ωB97M-V//ωB97X-D3(BJ) predicts that the gas-phase dissociative ionization e⁻ + PhNMe2 → Ph + NMe2⁺ + 2 e⁻ (parent molecule: N,N-dimethylaniline) (remark: a ground state's spin is unsure; the ion is taken intact, though it has a lower isomer) has a thermochemical threshold energy at 0 K of 12.83 eV.

transition-state theory on r2SCAN+rVV10 gives the reaction SiMe3(NHSiMe3) → SiMe3* + NHSiMe3* (SiMe3(NHSiMe3) = hexamethyldisilazane) on amorphous HfO2 surface with an OH density of 6.7 nm⁻² (1.19 nm² cell, gas at 10 Pa) (remark: this method missed its lab check on sticking probabilities; a product has no bond to the surface, and might desorb; one patch of a glass that a learned potential made; the product can fall back, so it assumes a further step that takes 1 s; with estimated vibrations) a log10 of the net rate per site in s⁻¹, ignoring competing reactions (150 °C) of -6.8, a log10 of the net rate per site in s⁻¹, ignoring competing reactions (250 °C) of -8.6, a log10 of the net rate per site in s⁻¹, ignoring competing reactions (350 °C) of -9.9 and a log10 of the net rate per site in s⁻¹, ignoring competing reactions (450 °C) of -10.8.